r2SCAN gives SnBi4Pb6Te11Se2 (P-1) a bulk modulus B of 28 GPa.